First-principles data

1. copper(II) metasilicate (CuSiO3) (space group Pmma), -2.4% biaxial strain parallel to (001): AM05+SOC (remark: not the ground state) magnetization M 0.20 Bohr magnetons per atom
2. CaIn2SrCl6 (space group R3): DFT-r2SCAN (remark: doubtful) hole effective mass (harmonic mean over directions) 4.363 m₀
3. FrKNaAs (space group P-3m1): DFT-HSE06 computed minimum direct band gap 0.294 eV, Hill-averaged shear modulus GH 4.39 GPa, E_VRH 10.47 GPa, stiffness matrix element C11 27.47 GPa, stiffness matrix element C12 7.14 GPa, stiffness matrix element C13 2.01 GPa
4. NaSr2Fe2N3 (space group C2/c), -1.5% [100] uniaxial strain: PET-OMat-S (machine-learned potential) mean atomic volume 16.2 A^3/atom
5. LaSO (space group Cmce), -2.4% biaxial strain parallel to (010): DFT-PBEsol effective mass of electrons 0.64 m₀
6. ordered Mo1.5W1.5Si (space group R32), +2% biaxial strain parallel to (0001): PBEsol+SOC DOS within ~0.2 eV of EF 0.485 states/eV per atom
7. Ni5CdP (space group P4/mmm): DFT-PBEsol (remark: without LO-TO splitting) highest phonon wavenumber at q = 0 (without LO–TO splitting) 394 cm-1
8. Zn6NPBi2 (space group Fm-3m): DFT-PBEsol (remark: doubtful) DOS within ~0.2 eV of EF 0.463 states/eV per atom